First-principles data

Q: What does one-shot HSE06 on r2SCAN+rVV10 orbitals and geometries give for an unsupported (010) nanosheet comprising 6 cationic layers of m-Hf0.5Zr0.5O2 (P21/c) (alternating planes of hafnium and zirconium, uptake of 2 HF per 27 Å² cell on each face) (remark: not checked against measurements; sensitive to the arrangement of H)?
A: The IP − IP_bare (each from the bulk valence band edge and averaged over both faces) is -0.58 eV.

Task: estimate the one-shot HSE06 on r2SCAN+rVV10 orbitals and geometries result for an unsupported 4-cation-layer (101) slab cleaved from ferroelectric o-ZrO2 (Pca21) (polarization along c, 1 OH⁻ adsorbed on the positive surface and 1 H⁺ on the negative surface per 37 Å² cell) (remark: not checked against measurements; sensitive to the arrangement of H).
Answer: IP − IP_bare (each from the bulk valence band edge and averaged over both faces) 0.12 eV